Simulation summary

Crystal  Space group  Case  Functional  Strain energy per atom [meV/atom]  Average in-plane normal stress (+ tensile, − compressive) [GPa]
V3Ti3C2N4  C2/m  +2.4% (001) biaxial strain  GFN1-xTB (tight binding)  13.40  9.372